Simulation summary

At the r2SCAN + spin-orbit coupling + Boltzmann transport with a constant mean free path level, CaPd₂Ge₂ (I4/mmm) (r2SCAN structure) (remark: the same calculation in r2SCAN missed its lab check) shows an apparent Hall density at T = 295 K based on the magnitude of the average RH of 11.0 ×10²² cm⁻³ and a 295 K Hall mobility per nm of MFP of 0.507 cm²/(V s).

According to PBEsol + Boltzmann transport with a constant mean free path, MoSi2-type TaNi₂ (r2SCAN structure) (remark: the same calculation in r2SCAN missed its lab check; the lattice has imaginary phonons at 295 K in one or more functionals) has an apparent Hall density at T = 295 K based on the magnitude of the average RH of 6.52 ×10²² cm⁻³ and a 295 K Hall mobility per nm of MFP of 0.736 cm²/(V s).

According to HSE06 + Boltzmann transport with a constant mean free path, AlB2 (P6/mmm) (r2SCAN structure) (remark: the same calculation in r2SCAN missed its lab check) has an apparent Hall density at T = 295 K based on the magnitude of the average RH of 4.72 ×10²² cm⁻³ and a 295 K Hall mobility per nm of MFP of 1.44 cm²/(V s).

According to r2SCAN + spin-orbit coupling + Boltzmann transport with a constant mean free path, cubic Laves phase LaNi₂ (r2SCAN structure) (remark: the same calculation in r2SCAN missed its lab check) has an apparent Hall density at T = 295 K based on the magnitude of the average RH of 2.23 ×10²² cm⁻³ and a 295 K Hall mobility per nm of MFP of 1.76 cm²/(V s).

At the HSE06 + Boltzmann transport with a constant mean free path level, Mg₃Au (P6₃cm) (r2SCAN structure) (remark: the same calculation in r2SCAN missed its lab check; may not be converged) shows an apparent Hall density at T = 295 K based on the magnitude of the average RH of 3.80 ×10²² cm⁻³ and a 295 K Hall mobility per nm of MFP of 1.03 cm²/(V s).

At the r2SCAN + spin-orbit coupling + Boltzmann transport with a constant mean free path level, Pd5HgSe (P4/mmm) (r2SCAN structure) (remark: the same calculation in r2SCAN missed its lab check) shows an apparent Hall density at T = 295 K based on the magnitude of the average RH of 1.79 ×10²² cm⁻³ and a 295 K Hall mobility per nm of MFP of 1.29 cm²/(V s).

According to LAK + Boltzmann transport with a constant mean free path, orthorhombic BaNi₂P₄ (r2SCAN structure, axes a < b < c) (remark: the same calculation in r2SCAN missed its lab check) has an apparent Hall density at T = 295 K based on the magnitude of the average RH of 1.30 ×10²² cm⁻³ and a 295 K Hall mobility per nm of MFP of 1.99 cm²/(V s).

At the LAK + Boltzmann transport with a constant mean free path level, Laves phase KBi₂ (r2SCAN structure) (remark: the same calculation in r2SCAN missed its lab check; without dispersion, so weakly bound layers or chains may lie too far apart) shows an apparent Hall density at T = 295 K based on the magnitude of the average RH of 10.4 ×10²² cm⁻³ and a 295 K Hall mobility per nm of MFP of 0.421 cm²/(V s).

According to PBEsol + Boltzmann transport with a constant mean free path, Y2Ni2In (P4/mbm) (r2SCAN structure) (remark: the same calculation in r2SCAN missed its lab check) has an apparent Hall density at T = 295 K based on the magnitude of the average RH of 10.0 ×10²² cm⁻³ and a 295 K Hall mobility per nm of MFP of 0.415 cm²/(V s).

At the HSE06 + Boltzmann transport with a constant mean free path level, Nb₅GaSn₂ (I4/mcm) (r2SCAN structure) (remark: the same calculation in r2SCAN missed its lab check) shows an apparent Hall density at T = 295 K based on the magnitude of the average RH of 3.92 ×10²² cm⁻³ and a 295 K Hall mobility per nm of MFP of 0.708 cm²/(V s).

At the r2SCAN + spin-orbit coupling + Boltzmann transport with a constant mean free path level, KCu₄Se₃ (P4/mmm) (r2SCAN structure) (remark: the same calculation in r2SCAN missed its lab check; so anisotropic that a polycrystal's value can lie far from the mean) shows an apparent Hall density at T = 295 K based on the magnitude of the average RH of 0.607 ×10²² cm⁻³ and a 295 K Hall mobility per nm of MFP of 3.16 cm²/(V s).

At the r2SCAN + spin-orbit coupling + Boltzmann transport with a constant mean free path level, fcc Cs (r2SCAN structure) (remark: the same calculation in r2SCAN missed its lab check) shows an apparent Hall density at T = 295 K based on the magnitude of the average RH of 0.819 ×10²² cm⁻³ and a 295 K Hall mobility per nm of MFP of 2.41 cm²/(V s).

At the LAK + Boltzmann transport with a constant mean free path level, Lu₂Ir₃Si₅ (Ibam) (r2SCAN structure, axes c < a < b) (remark: the same calculation in r2SCAN missed its lab check) shows an apparent Hall density at T = 295 K based on the magnitude of the average RH of 1.60 ×10²² cm⁻³ and a 295 K Hall mobility per nm of MFP of 1.34 cm²/(V s).

At the PBEsol + Boltzmann transport with a constant mean free path level, ZrP₂ (Pnma) (r2SCAN structure, axes b < a < c) (remark: the same calculation in r2SCAN missed its lab check; the mean Hall coefficient's sign depends on the scattering that is assumed; so anisotropic that a polycrystal's value can lie far from the mean) shows an apparent Hall density at T = 295 K based on the magnitude of the average RH of 0.739 ×10²² cm⁻³ and a 295 K Hall mobility per nm of MFP of 1.54 cm²/(V s).

At the r2SCAN + spin-orbit coupling + Boltzmann transport with a constant mean free path level, Ta₆Zn₇ (R3̄m) (r2SCAN structure) (remark: the same calculation in r2SCAN missed its lab check) shows an apparent Hall density at T = 295 K based on the magnitude of the average RH of 0.590 ×10²² cm⁻³ and a 295 K Hall mobility per nm of MFP of 3.23 cm²/(V s).

According to r2SCAN + spin-orbit coupling + Boltzmann transport with a constant mean free path, TiNiAs (Pnma) (r2SCAN structure, axes b < a < c) (remark: the same calculation in r2SCAN missed its lab check) has an apparent Hall density at T = 295 K based on the magnitude of the average RH of 5.14 ×10²² cm⁻³ and a 295 K Hall mobility per nm of MFP of 0.567 cm²/(V s).

According to r2SCAN + spin-orbit coupling + Boltzmann transport with a constant mean free path, Ni₁₃In₉ (C2/m) (r2SCAN structure, axes b < c < a) (remark: the same calculation in r2SCAN missed its lab check) has an apparent Hall density at T = 295 K based on the magnitude of the average RH of 5.96 ×10²² cm⁻³ and a 295 K Hall mobility per nm of MFP of 0.601 cm²/(V s).

At the LAK + Boltzmann transport with a constant mean free path level, V₃B₂ (P4/mbm) (r2SCAN structure) (remark: the same calculation in r2SCAN missed its lab check) shows an apparent Hall density at T = 295 K based on the magnitude of the average RH of 2.21 ×10²² cm⁻³ and a 295 K Hall mobility per nm of MFP of 2.00 cm²/(V s).

At the HSE06 + Boltzmann transport with a constant mean free path level, Al5Mo (R-3c) (r2SCAN structure) (remark: the same calculation in r2SCAN missed its lab check) shows an apparent Hall density at T = 295 K based on the magnitude of the average RH of 1.50 ×10²² cm⁻³ and a 295 K Hall mobility per nm of MFP of 1.90 cm²/(V s).

At the r2SCAN + Boltzmann transport with a constant mean free path level, Li₂Ca (Fd3̄m) (r2SCAN structure) (remark: this method missed its lab check) shows an apparent Hall density at T = 295 K based on the magnitude of the average RH of 4.49 ×10²² cm⁻³ and a 295 K Hall mobility per nm of MFP of 1.25 cm²/(V s).

According to PBEsol + Boltzmann transport with a constant mean free path, Hf₃Ni₄Ge₄ (Immm) (r2SCAN structure, axes a < b < c) (remark: the same calculation in r2SCAN missed its lab check; so anisotropic that a polycrystal's value can lie far from the mean) has an apparent Hall density at T = 295 K based on the magnitude of the average RH of 0.840 ×10²² cm⁻³ and a 295 K Hall mobility per nm of MFP of 1.94 cm²/(V s).

According to HSE06 + Boltzmann transport with a constant mean free path, NaAg₂ (Fd3̄m) (r2SCAN structure) (remark: the same calculation in r2SCAN missed its lab check) has an apparent Hall density at T = 295 K based on the magnitude of the average RH of 3.55 ×10²² cm⁻³ and a 295 K Hall mobility per nm of MFP of 1.27 cm²/(V s).

At the HSE06 + Boltzmann transport with a constant mean free path level, triclinic IrTe2 (P-1) (r2SCAN structure, axes a < b < c) (remark: the same calculation in r2SCAN missed its lab check; without dispersion, so weakly bound layers or chains may lie too far apart; the mean Hall coefficient's sign depends on the scattering that is assumed; so anisotropic that a polycrystal's value can lie far from the mean) shows an apparent Hall density at T = 295 K based on the magnitude of the average RH of 1.77 ×10²² cm⁻³ and a 295 K Hall mobility per nm of MFP of 1.21 cm²/(V s).

According to HSE06 + Boltzmann transport with a constant mean free path, BaBi₃ (Pm3̄m) (r2SCAN structure) (remark: the same calculation in r2SCAN missed its lab check; without dispersion, so weakly bound layers or chains may lie too far apart; the lattice has imaginary phonons at 295 K in one or more functionals) has an apparent Hall density at T = 295 K based on the magnitude of the average RH of 4.60 ×10²² cm⁻³ and a 295 K Hall mobility per nm of MFP of 1.00 cm²/(V s).